Computed values

Formula & Space group & Case & Method & Remark & Result \\
\hline
CuAu-type InMg & - & - & RPBE + Boltzmann transport & the same calculation in r2SCAN missed its lab check & phonon-limited resistivity at 373 K (along a) 7.26 μΩ cm; phonon-limited resistivity at 373 K (along c) 9.08 μΩ cm; phonon-limited resistivity at 373 K (averaged over directions) 7.78 μΩ cm \\
the gas-phase dissociative ionization e⁻ + HfCl4(NH3) → HfCl4 + NH3⁺ + 2 e⁻ & - & - & PBE0-D3(BJ)//ωB97X-D3(BJ) & not checked against measurements & thermochemical threshold energy at 0 K 10.97 eV \\
a-SiO2 slab with 4.1 surface OH per nm² & - & reaction O-H* + HfCp(OMe)3 → O-Hf(C5H5)(OMe)2* + MeOH (HfCp(OMe)3 = (cyclopentadienyl)trimethoxohafnium), slab cell with a surface area of 1.45 nm² & HSE06-D3(BJ)//r²SCAN+rVV10 & r2SCAN+rVV10 missed its lab check on barriers; one patch of a glass that a learned potential made; the slab has a lower form & activation barrier (from the adsorbed state) 0.41 eV; transition-state energy (relative to the separated reactants) -1.17 eV \\
one Ga atom on free-standing monolayer 1H-WS2 with two S vacancies, one in each face and as close as they can be & - & - & rev-vdW-DF2 on r²SCAN+rVV10 geometries & the same calculation in r2SCAN+rVV10 missed its lab check & binding energy (at its deepest site, against the free atom, positive if bound) 2.15 eV; energy relative to the free atom (at the transition state for passing through) 1.73 eV; energy relative to an adatom on the pristine sheet (at its deepest site) -1.26 eV; energy relative to an adatom on the pristine sheet (at the transition state for passing through) 2.62 eV \\
amorphous Al2O3 with an areal OH density of 7.2 groups/nm² & - & reaction O-H* + HfCl4 → O-HfCl3* + HCl (first ligand exchange), lateral cell area of 1.11 nm² & HSE06-D3(BJ)//r²SCAN+rVV10 & not checked against measurements; one patch of a glass that a learned potential made; other bonds change too & adsorption energy before reaction (negative if bound) -2.72 eV; reaction energy (from the separated reactants to the separated products) -1.62 eV; reaction energy (from the separated reactants to the adsorbed products, before desorption) -1.91 eV; desorption energy of the gaseous product 0.29 eV \\
SiC & P63mc & Pb on Si's site at the double Shockley stacking fault (6,2) on (0001), 4H polytype, Zhdanov numbers counted towards the Si face, charge 0 & r²SCAN (VASP) & - & Bader charge of Pb (on the site nearest the fault plane) 1.1 e; shortest Pb-C distance (on the site nearest the fault plane) 2.147 Å; displacement of Pb off its site (on the site nearest the fault plane) 0.00 Å; Bader charge of Pb (far from the fault) 1.1 e; shortest Pb-C distance (far from the fault) 2.150 Å; displacement of Pb off its site (far from the fault) 0.01 Å \\
Hf0.5Zr0.5O2 (polar orthorhombic, Pca2_1) co-doped with Gd on 3.12% and Sc on 3.12% of cation sites, with charge-compensating vacancies on 1.56% of the O sublattice & - & fully relaxed Hf15Zr15GdScO63 supercell, one special quasi-random structure & r²SCAN+rVV10 & - & density 8.097 g/cm³; effective polar phonon frequency 301 cm-1 \\
Si(001)-2×1 with adsorbed Cl on all spectator sites & - & band of the Si-H stretch of SiH bonded to three Si (one mode per cell) at the reacting site after the step H2Se(g) → SeH* + H* (at the two atoms of one dimer (bare Si and bare Si)), A_cell = 2.4 nm² & PBEsol & not checked against measurements; the product may have lower forms; rough, from few k-points & infrared intensity (per cell, summed over both in-plane directions) 8.4 km/mol \\
amorphous Si3N4 film surface with NH2 and NH site densities of 4.3 and 4.3 nm⁻², respectively & - & reaction [C4H10O3Si]H* + Hf(NMe2)4 → [C4H10O3Si]Hf(NMe2)3* + HNMe2 (Hf(NMe2)4 = tetrakis(dimethylamido)hafnium) at a full inhibitor layer of butyltrihydroxysilane (bound by Si(nBu)(OH)3 + NH2* → SiC4H11O3* + NH3; 3.4 per nm²), slab cell with a surface area of 1.16 nm² & rev-vdW-DF2//r²SCAN+rVV10 & not checked against measurements; its edge-sharing tetrahedra may be unusually reactive; one patch of a glass that a learned potential made; the slab has a lower form & transition-state energy (relative to the separated reactants) 0.04 eV; activation barrier (from the adsorbed state) 0.70 eV; reaction energy (from the separated reactants to the adsorbed products) -0.82 eV; reaction energy (from the separated reactants to the separated products) -0.74 eV \\
pair of neutral C and Zr atoms in vacuum & - & zero of energy at infinitely separated atoms, lowest electronic state obtained & scalar-relativistic CCSD(T) & not checked against measurements & interaction energy (1 Å apart) 35.73 eV; interaction energy (1.1 Å apart) 18.63 eV; interaction energy (1.2 Å apart) 8.545 eV; interaction energy (1.3 Å apart) 2.518 eV; interaction energy (1.4 Å apart) -1.067 eV; interaction energy (1.5 Å apart) -3.066 eV \\
gas-phase protolysis Rh(C2H4)2Cp + CH3OH → Rh(C2H4)2(CH3O) + CpH & - & - & ωB97M-V//ωB97X-D3(BJ) & this method missed its lab check on activation energies; the saddle lies below the separated products & activation enthalpy at 298 K (from separated reactants, singlet path) 126.2 kJ/mol \\
pair of neutral Si and Ag atoms in vacuum & - & zero of energy at infinitely separated atoms, lowest electronic state obtained & scalar-relativistic CCSD(T) & not checked against measurements & interaction energy (0.2 Å apart) 11692.2 eV; interaction energy (0.25 Å apart) 7180.3 eV; interaction energy (0.3 Å apart) 4749.9 eV; interaction energy (0.35 Å apart) 3312.0 eV; interaction energy (0.4 Å apart) 2339.6 eV; interaction energy (0.45 Å apart) 1674.3 eV \\
a 4-layer stack of WS2 in AbA BaB AbA BaB stacking & - & sites lettered from the bottom, anions in capitals & optB86b-vdW & not checked against measurements & mean electrostatic potential at layer 2's atoms minus layer 1's (from the bottom) 7.2 mV; mean electrostatic potential at layer 3's atoms minus layer 2's (from the bottom) 0.0 mV; mean electrostatic potential at layer 4's atoms minus layer 3's (from the bottom) -7.2 mV \\
free-standing (001) slab of polar orthorhombic (Pca21) ZrO2 with 6 cation layers & - & polar axis along c, 2 H2O adsorbed on each surface and 1 H⁺ transferred from the positive to the negative surface per 27 Å² cell & r²SCAN+rVV10 & not checked against measurements & effective coordination number in cation layer 1 (counted from the polarization's positive face) 6.7; effective coordination number in cation layer 2 (counted from the polarization's positive face) 6.8; effective coordination number in cation layer 3 (counted from the polarization's positive face) 6.8; effective coordination number in cation layer 4 (counted from the polarization's positive face) 6.8; effective coordination number in cation layer 5 (counted from the polarization's positive face) 6.7; effective coordination number in cation layer 6 (counted from the polarization's positive face) 6.7 \\
gaseous IrCp(C2Me2)(CO)⁺ & - & doublet, cation of: (2-butyne)(carbonyl)(cyclopentadienyl)iridium & ωB97X-D3(BJ) & - & Hirshfeld charge on the Ir atom 0.22 e; Hirshfeld charge on the cyclopentadienyl ligand 0.38 e; Hirshfeld charge on the 2-butyne ligand 0.28 e; Hirshfeld charge on the carbonyl ligand 0.12 e; Hirshfeld spin population on the Ir atom 0.50; Hirshfeld spin population on the cyclopentadienyl ligand 0.23 \\
beta-Ga2O3 & C2/m, no. 12 & magnesium in an interstitial position (Mg_{i}) & DD-RSH-CAM + a hydrogenic model with r²SCAN's band mass & a lower state may be missing; the host's gap may be too wide; this method missed its lab check & transition level above valence band (+2/+1) 5.62 eV; transition level below conduction band (+2/+1) 0.12 eV; transition level above valence band (+1/0) 5.71 eV; transition level below conduction band (+1/0) 0.03 eV \\